DFT results

According to transition-state theory on RPBE//r2SCAN+rVV10, the reaction O-Si(NCO)3* + H2O → O-Si(NCO)2(OH)* + HNCO (co-reactant's ligand exchange; following O-H* + Si(NCO)4 → O-Si(NCO)3* + HNCO; the grafted Si is bonded to one O of the surface) on a-SiO2 surface with an areal OH density of 4.1 × 10¹⁴ cm⁻² (1.45 nm² cell) (remark: r2SCAN+rVV10 missed its lab check on barriers; a higher saddle may lie on the way; one patch of a glass that a learned potential made) has a log10 of the number of barrier crossings per second per free site from the gas at 1 Torr and 100 °C of -9.9, a log10 of the number of barrier crossings per second per free site from the gas at 1 Torr and 200 °C of -7.7, a log10 of the number of barrier crossings per second per free site from the gas at 1 Torr and 300 °C of -6.3 and a log10 of the number of barrier crossings per second per free site from the gas at 1 Torr and 400 °C of -5.2.